Calculated properties

Task: estimate the HSE result for Au at the Cd position in zincblende CdS (F-43m) (remark: spin-orbit coupling matters here, and is left out; less sure for a partly filled d or f shell).
Answer: trap level E$_t$ − E$_v$ (0/2+) 0.33 eV, trap depth E$_c$ − E$_t$ (0/2+) 1.78 eV, trap level E$_t$ − E$_v$ (1−/0) 0.91 eV and trap depth E$_c$ − E$_t$ (1−/0) 1.19 eV

Task: estimate the PBEsol on r2SCAN geometries result for interstitially incorporated La in amorphous MgAl$_2$O$_4$ (ground-state site in each structural model, averaged over models) (remark: not checked against measurements; a learned potential made the glass; charge or spin leaves the guest in some cells; a charge between them is left out, as it didn't stay on the guest).
Answer: trap level E$_t$ − E$_v$ (1+/3+) 2.86 eV

Task: estimate the HISS result for the Ca–Si complex (Ca$_{Ga}$–Si$_{Ga}$) in GaN (overall spin moment 1 μB when the defect charge is +1, 0 μB when it is 0) (remark: this method missed its lab check).
Answer: trap level E$_t$ − E$_v$ (0/1+) 0.58 eV and trap depth E$_c$ − E$_t$ (0/1+) 3.48 eV

Q: What does HSE give for the Au interstitial in c-BAs (remark: a lower state may be missing; not converged with the cell's size; spin-orbit coupling matters here, and is left out; less sure for a partly filled d or f shell; a charge may not be stable; this method missed its lab check)?
A: The trap level E$_t$ − E$_v$ (1−/0) is 1.42 eV and the trap depth E$_c$ − E$_t$ (1−/0) is 0.41 eV.

Task: estimate the DD-PBE0 on r2SCAN geometries result for interstitially incorporated Ni in amorphous MgAl$_2$O$_4$ (ground-state site in each structural model, averaged over models) (remark: not checked against measurements; a learned potential made the glass).
Answer: trap level E$_t$ − E$_v$ (1+/2+) 3.82 eV

Q: What does r2SCAN+rVV10 with HSE06 band edges give for Pt on Ge's site in cristobalite-like GeSe2 (I-42d) (remark: spin-orbit coupling matters here, and is left out; less sure for a partly filled d or f shell; a charge may not be stable; an unsure finite-size correction)?
A: The trap level E$_t$ − E$_v$ (4−/3−) is 2.34 eV and the trap depth E$_c$ − E$_t$ (4−/3−) is 0.04 eV.

Task: estimate the G₀W₀@r2SCAN + r2SCAN relaxation energies result for the N interstitial in rhombohedral AlLaO$_3$ (R-3c) (remark: a lower state may be missing; r2SCAN misplaces the host's 4f levels; the host's gap may be too narrow; not converged with the cell's size; not checked against measurements).
Answer: trap level E$_t$ − E$_v$ (2+/3+) 1.35 eV and trap level E$_t$ − E$_v$ (1−/0) 2.87 eV

Task: estimate the HSE result for the Pd interstitial in Al$_2$MgO$_4$ spinel (remark: a lower state may be missing; less sure for a partly filled d or f shell; the host's gap may be too narrow; this method missed its lab check).
Answer: trap level E$_t$ − E$_v$ (2+/3+) 1.75 eV, trap depth E$_c$ − E$_t$ (2+/3+) 5.43 eV, trap level E$_t$ − E$_v$ (1+/2+) 2.81 eV, trap depth E$_c$ − E$_t$ (1+/2+) 4.37 eV, trap level E$_t$ − E$_v$ (0/1+) 4.06 eV and trap depth E$_c$ − E$_t$ (0/1+) 3.13 eV